First-principles data

Ni3V2Se8 in #55 | r²SCAN | volume: 20.1 Å³ per atom
K3CaZn2F9 in #164 | r²SCAN | volume: 14.4 Å³ per atom